First-principles data

We ran SevenNet-l3i5 (machine-learned potential) on CdBH$_5$ (C2/c) (remark: without LO-TO splitting) and found that its maximum zone-center phonon frequency (no LO-TO splitting) is 2358 cm⁻¹.
We ran r2SCAN-L on ScAgO$_2$ (P6$_3$/mmc) and found that its reciprocal of the direction-averaged inverse hole effective mass is 1.861 m0.
When SrSbAsO6 (P312) is calculated with r2SCAN meta-GGA, the average volume per atom is 13.5 Å³ per atom.
We ran r2SCAN meta-GGA on ilmenite CdSnO3 (R-3) (+2.4% uniaxial strain along [1-100]) and found that its electron effective mass m* is 0.20 m0.
We ran r2SCAN+SOC on Ta3Zr2CN4 (P3m1) and found that its E$_{form}$ is -1.16 eV per atom.
We ran optB86b-vdW on TiFeCoSi (F-43m) and found that its calculated E$_g$ is 0.00 eV.
When Au$_3$AgSn$_3$ (Cm) ((100) biaxial strain, ε = +0.5%) is calculated with DFT (PBEsol), the near-Fermi-level density of states (DOS, window half-width ≈ 0.2 eV) is 0.363 states/eV per atom, the total energy per atom referenced to zero strain is 0.280 meV per atom and the direction-averaged in-plane stress σ$_{ip}$ (positive for tension) is 0.455 GPa.
When BaAl$_2$HfO$_6$ (R-3) is calculated with SevenNet-l3i5+D3(BJ) (machine-learned potential), the E$_{form}$ is -3.14 eV per atom.
We ran MS0 on SrPdIn (P-62m) (remark: doubtful) and found that its near-Fermi-level density of states (DOS, window half-width ≈ 0.2 eV) is 0.505 states/eV per atom.
We ran B3LYP on BiAs$_3$Se$_6$ (P2$_1$/m) and found that its calculated min. direct gap is 1.757 eV.
When Mn2FePtPd2 (P4mm) is calculated with mBEEF (remark: not the ground state), the calculated E$_g$ is 0.00 eV.
We ran HSE06 hybrid DFT on SrAg$_6$Si$_2$ (P4/mmm) (remark: without LO-TO splitting) and found that its maximum zone-center phonon frequency (no LO-TO splitting) is 385 cm⁻¹.
We ran MS-PBEl on PtSbS (P2$_1$3) (under an applied pressure of 6 GPa) (remark: doubtful) and found that its n(589 nm) is 3.498, its 589 nm extinction coefficient is 1.484 and its n(193 nm) is 1.844.
When Ag$_5$NiSn$_2$ (R3m) is calculated with PBEsol+DMFT, the largest lasting magnetic moment of any d shell in the paramagnetic regime is 0.088 Bohr magnetons, the maximum equal-time d-shell moment is 0.934 Bohr magnetons and the quasiparticle mass renormalization is 1.187.
When MnIr2Al4 (R-3m) is calculated with SevenNet-0 (machine-learned potential), the Hill-averaged shear modulus G$_H$ is 45.26 GPa, the isotropic Young's modulus in the Voigt–Reuss–Hill (VRH) scheme is 124.6 GPa, the C11 is 248.0 GPa, the C12 is 143.7 GPa, the C13 is 128.7 GPa and the C33 is 222.8 GPa.
We ran r2SCAN meta-GGA on Ta$_2$Ir$_5$Fe (Amm2) and found that its near-Fermi-level density of states (DOS, window half-width ≈ 0.2 eV) is 0.554 states/eV per atom, its near-E$_F$ spin polarization is -24.02 % and its maximum local spin moment is 2.550 Bohr magnetons.
When HfTi$_2$Te$_6$ (P-31c) is calculated with PBEsol+DMFT, the largest lasting magnetic moment of any d shell in the paramagnetic regime is 0.127 Bohr magnetons, the maximum equal-time d-shell moment is 1.536 Bohr magnetons and the quasiparticle mass renormalization is 1.132.
We ran SevenNet-l3i5 (machine-learned potential) on AsSbSTe$_2$ (Imm2) and found that its E$_{form}$ is 0.07 eV per atom.
We ran r2SCAN meta-GGA on CrFe$_5$Tl$_2$ (I4/mmm) (remark: doubtful) and found that its C44 is 46.00 GPa and its maximum local spin moment is 3.183 Bohr magnetons.
When K$_2$TeI$_2$Br$_2$ (Amm2) is calculated with r2SCAN meta-GGA, the electron effective mass m* is 0.49 m0.
When In3GaP4 (R-3m) is calculated with r2SCAN meta-GGA, the unit cell dimension a is 3.819 Å, the cell parameter along the c axis is 37.50 Å, the density is 5.658 g/cm³, the average nearest-neighbor distance is 2.683 Å, the shortest center-to-vertex distance in the Ga coordination polyhedron is 2.606 Å and the maximum first-shell Ga–neighbour separation r$_{max}$ is 2.606 Å.
We ran WC on AgCu (P4/mmm) (-1.5% uniaxial deformation along [110]) and found that its near-Fermi-level density of states (DOS, window half-width ≈ 0.2 eV) is 0.290 states/eV per atom and its mean carrier speed at the Fermi energy is 9.941 10⁵ m/s.
When MgGeAs$_2$ (magnesium germanium diarsenide) (I-42d) (under an applied pressure of 2 GPa) is calculated with GLLB-SC, the reciprocal of the direction-averaged inverse hole effective mass is 0.228 m0.
When FrLiHgSe2 (I-4m2) is calculated with HSE06 hybrid DFT, the E$_{form}$ is -0.99 eV per atom.
We ran PET-MAD-S 1.6+D3(BJ) (machine-learned potential) on CdAs$_2$S$_4$ (R-3m) and found that its average volume per atom is 20.3 Å³ per atom.
When CaFe$_2$Si$_2$ (I4/mmm) (under an applied pressure of 2 GPa) is calculated with r2SCAN meta-GGA, the calculated E$_g$ is 0.00 eV.
We ran RS-DDH on C$_4$H$_6$I$_2$N$_2$Zn (Cmcm) (under an applied pressure of 4 GPa) and found that its calculated E$_g$ is 5.76 eV.
We ran vdW-DF-cx on Ru4Rh (I4/m) (remark: doubtful: it includes the strain energy of another functional's geometry) and found that its E$_{form}$ is 0.08 eV per atom.
We ran HSE06+D3(BJ) on PtNb2S4Se2 (C2/m) (+1.2% biaxial strain in the (010) plane) and found that its near-Fermi-level density of states (DOS, window half-width ≈ 0.2 eV) is 0.138 states/eV per atom.
When K$_2$Ta$_2$Se$_3$S (P3m1) is calculated with HSE06 hybrid DFT, the calculated E$_g$ is 1.12 eV.
When Al$_2$TaNbO$_8$ (Cm) ((100) biaxial strain, ε = -3%) is calculated with DFT (PBEsol), the average volume per atom is 11.4 Å³ per atom.
When Ti$_3$Fe$_4$Sn (P4/mmm) is calculated with BLYP (remark: doubtful: it includes the strain energy of another functional's geometry), the E$_{form}$ is -0.17 eV per atom.